r2SCAN gives the 193Ir Mössbauer spectrum of strontium iridium platinum germanide SrIrPtGe₂ (No. 129) an isomer shift at Ir nuclei with respect to a metallic Ir absorber of -0.57 mm/s.